{"compound": "(10-10) PdCrSb2 surface", "space_group": "No. 164", "system": "3.5-Å-thick slab", "method": "DFT-PBEsol", "surface energy γ [J/m^2]": 0.86}
{"compound": "(010) Ta2MoCN2 surface", "space_group": "No. 38", "system": "13.6-Å-thick slab", "method": "DFT-PBEsol", "surface energy γ [J/m^2]": 3.64}
{"compound": "(110) KHg2 surface", "space_group": "No. 74", "system": "6.7-Å-thick slab", "method": "MACE-MPA-0 (machine-learned potential)", "surface energy γ [J/m^2]": 0.22}
{"compound": "(11-20) Mg2Sn2As3 surface", "space_group": "No. 160", "system": "8.1-Å-thick slab", "method": "DFT-PBE", "surface energy γ [J/m^2]": 0.41}
{"compound": "(001) B1 indium(III) nitride surface", "system": "7.0-Å-thick slab", "method": "PW91", "surface energy γ [J/m^2]": 0.82}
{"compound": "(001) B1 magnesia surface", "system": "17.0-Å-thick slab", "method": "DFT-PBE", "surface energy γ [J/m^2]": 0.90, "lab value": "surface energy 1.2 J/m² ((001) face, extrapolated to 0 K)"}
{"compound": "LiCl", "space_group": "P63mc", "system": "(11-20) surface, 13.7 Å film", "method": "DFT-r2SCAN", "remark": "doubtful: it includes the strain energy of another functional's geometry", "surface energy γ [J/m^2]": 0.26}
{"compound": "(010) Sn2Ge4Se3Te3 surface", "space_group": "No. 8", "system": "18.8-Å-thick slab", "method": "DFT-PBE", "remark": "doubtful: it includes the strain energy of another functional's geometry", "surface energy γ [J/m^2]": 0.20}